DFT results

We ran r2SCAN meta-GGA on MnPtAl (space group P63/mmc, #194) and found that its average volume per atom is 15 A^3/atom.